When NaMg2Sc2Zr2N3 (space group P-3m1) is calculated with r2SCAN, the theoretical density is 3.77 g/cm3, the formation energy ΔEcp relative to the most competing phases is 84 meV per atom, the E_coh is 5.04 eV per atom and the density of states at the Fermi level is 0.47 per eV per atom.
We ran r2SCAN on Ir8Zn4GaSi3 (space group P4/mmm) and found that its theoretical density is 15.17 g/cm3, its formation energy ΔEcp relative to the most competing phases is 47 meV per atom, its E_coh is 5.44 eV per atom and its density of states at the Fermi level is 0.30 per eV per atom.
When BaY4Ga5 (space group Pmma) is calculated with r2SCAN+rVV10, the theoretical density is 5.39 g/cm3, the formation energy ΔEcp relative to the most competing phases is 32 meV per atom, the E_coh is 4.16 eV per atom and the density of states at the Fermi level is 0.55 per eV per atom.
When Sn2W8Se11S12 (space group P-3) is calculated with r2SCAN+rVV10, the theoretical density is 7.05 g/cm3, the formation energy ΔEcp relative to the most competing phases is 29 meV per atom and the E_coh is 4.93 eV per atom.
We ran r2SCAN on Hf4Ti10N15 (space group P4/n) and found that its theoretical density is 7.67 g/cm3, its formation energy ΔEcp relative to the most competing phases is 37 meV per atom, its E_coh is 6.86 eV per atom and its density of states at the Fermi level is 0.32 per eV per atom.
We ran r2SCAN+rVV10 on KSr4GaAs2Te3 (space group P4_2/m) and found that its theoretical density is 4.40 g/cm3, its formation energy ΔEcp relative to the most competing phases is 72 meV per atom and its E_coh is 3.76 eV per atom.
When NaCa2NTe (space group P4/mmm) is calculated with PBEsol, the theoretical density is 3.76 g/cm3, the formation energy ΔEcp relative to the most competing phases is 56 meV per atom and the density of states at the Fermi level is 0.01 per eV per atom.
We ran r2SCAN+U on MnTi4SnO12 (space group Cmmm) and found that its theoretical density is 4.88 g/cm3 and its formation energy ΔEcp relative to the most competing phases is 34 meV per atom.